DFT results

According to DFT-PBEsol, HfSc₂Cu₃Al₆ in C2/m, no. 12 has a mean atomic volume of 15.8 Å³ per atom. At the DFT-PBEsol level, HfAuGa in F4̄3m, no. 216 shows a mean atomic volume of 19.8 Å³ per atom.